{"compound": "gas-phase reaction SiH3OH → SiHOH + H2", "method": "r2SCAN+rVV10//PBE0-D3(BJ)", "remark": "not checked against measurements", "reaction enthalpy at 298 K [kJ/mol]": 198.8}
{"compound": "wurtzite-phase AlN in which 2.08% vacancies on the cation sublattice are compensated by 2.08% vacancies on the nitrogen sublattice", "system": "single-domain configuration, supercell of Al₄₇N₄₇, σ_ij = 0 for all components", "method": "DFT (PBEsol)", "piezoelectric constant e33 [C/m²]": 1.62, "piezoelectric constant e31 [C/m²]": -0.64, "piezoelectric constant e15 [C/m²]": -0.32, "piezoelectric constant e31,f of a clamped film [C/m²]": -1.16}